With r2SCAN, we obtain for a neutral vanadium-on-molybdenum antisite defect in a sheet of MoVS4 (36-atom cell, chemical potentials of the pure elements) a formation energy of -0.08 eV. Calculations on Si4CGe3 (No. 121) with PBEsol yield a formation energy of 0.10 eV/atom. With PBEsol, we obtain for the point defect V(Pd)^0 (11-fold site) in Pd5AuIn3 (No. 193) (36-atom cell, chemical potentials of the pure elements) a formation energy of 0.57 eV. Calculations on the point defect V(Mg)^0 in Ca2Mg3Ga (No. 166) (24 atoms per supercell) with r2SCAN yield a mean outward shift of the defect site's first shell of neighbours of -0.029 Å and a largest shift of a host atom of 0.084 Å. Calculations on MoCo3Ni4 (No. 139) with SevenNet-l3i5 (machine-learned potential) yield a bulk modulus of 247 GPa. With HSE06, we obtain for the point defect V(Ge)^0 in SrMgGaGe2 (No. 119) (25 atoms per supercell) a density of states within about 0.4 eV of the Fermi level of 0.223 states/eV per atom. Calculations on the point defect Li(Ni) in CrB-type nickel monoboride (on 1 of 12 sublattice sites) with MS-B86bl yield a density of states within about 0.4 eV of the Fermi level of 0.306 states/eV per atom. With HSE06+D3(BJ), we obtain for the point defect H(i)^0 in HfSn4S3Se7 (No. 156) (45-atom cell, chemical potentials of the pure elements) (remark: doubtful: it includes the strain energy of another functional's geometry) a formation energy of 0.92 eV. With r2SCAN, we obtain for the point defect V(In)^0 (site 1 of 4) in a sheet of In2GaTeSe2 (36 atoms per supercell) a height between the outermost atoms of 5.514 Å, a mean outward shift of the defect site's first shell of neighbours of 0.081 Å and a largest shift of a host atom of 0.836 Å. Calculations on a (100)-oriented surface of potassium manganese chloride (KMnCl3) (No. 127) (10.3 Å thin film) with HSE06 (remark: not the ground state) yield a mean distance to the nearest neighbour of 2.604 Å, a distance between the film's outermost nuclei of 9.817 Å and a shortest distance between two atoms of 2.339 Å. With PBEsol, we obtain for the (010) surface of Ti5MoC6 (C2/m) (4.6 Å film) a work function of 3.92 eV. In the lab, Ni2MnGa (tetragonal martensite) shows an ordered moment of 2.83 μB (for Mn, extrapolated to 0 K by fit, polarised neutron scattering). Calculations on Ni2MnGa (No. 139) with r2SCAN-L yield a density of states within about 0.2 eV of the Fermi level of 0.391 states/eV per atom, a mean Fermi velocity of 5.433 10⁵ m/s, a spin polarisation near the Fermi level of 10.62 % and a largest spin moment on one atom of 3.387 μB. Calculations on the La3AuGa2(110) surface (No. 123) (10.6 Å thin film) with PBEsol yield a surface energy of 0.89 J/m2. With r2SCAN, we obtain for the MgSc2Au4In(11-20) surface (No. 166) (9.4 Å thin film) a mean distance to the nearest neighbour of 2.815 Å, a distance between the film's outermost nuclei of 7.323 Å and a shortest distance between two atoms of 2.753 Å. With PBEsol, we obtain for Eu2IrPt3 (No. 166) a formation energy of -0.88 eV/atom. With HSE06, we obtain for the AgInSn(110) surface (No. 216) (11.7 Å thin film) (remark: doubtful: it includes the strain energy of another functional's geometry) a surface energy of 0.54 J/m2. Calculations on the PtNiZn3(110) surface (No. 15) (8.2 Å thin film) with r2SCAN+rVV10 yield a calculated band gap of 0.00 eV. With WC, we obtain for Al5PSbAs3 (No. 8) a volume of 23.8 Å³/atom. Calculations on a neutral Al vacancy (site 2 of 2) in ZnAl2SnN4 (Pm) (32-atom cell) with r2SCAN yield a mean outward shift of the defect site's first shell of neighbours of 0.305 Å and a largest shift of a host atom of 0.386 Å. Calculations on the orthorhombic cesium permanganate(001) surface (No. 62) (11.9 Å thin film) with r2SCAN yield an electron affinity of 5.08 eV. With vdW-DF2, we obtain for La4AlSbSeS (P-1) (remark: doubtful: it includes the strain energy of another functional's geometry) an energy of mixing from La4AlSbSe2 and La4AlSbS2 in the P2/m structure of 4.522 meV/atom. Calculations on V4Ni2P3 (No. 38) with MACE-MPA-0 (machine-learned potential) (remark: without LO-TO splitting) yield a highest zone-center phonon of 375 cm-1. Calculations on TiMo2Al (F-43m) with r2SCAN yield a density of states within about 0.2 eV of the Fermi level of 1.029 states/eV per atom and a mean Fermi velocity of 2.547 10⁵ m/s. In the lab, undoped Cu2ZnGeS4 (stannite, I-42m) shows a band gap of 2.25 eV (300 K, direct). Calculations on Au substituting for Ge in stannite Cu2ZnGeS4 (I-42m) (1 in 4) with HSE06 yield a calculated widest gap near the Fermi level of 1.108 eV and a calculated gap between filled and empty levels of 0.000 eV.